Simulation summary

r2SCAN ΔSCF on r2SCAN+rVV10 geometries run on bare monoclinic HfO2(-111), N atom (bonded to H, N and C) of intact adsorbed benzotriazole, coverage 0.76 per nm² (remark: not checked against measurements; at best metastable, as a reacted form is lower) finished: core-level N 1s binding-energy shift (relative to N bonded to H, C and N in gaseous benzotriazole) = 0.79 eV, initial-state part of the N 1s shift (relative to N bonded to H, C and N in gaseous benzotriazole) = 2.05 eV, final-state (screening) part of the N 1s shift (relative to N bonded to H, C and N in gaseous benzotriazole) = -1.26 eV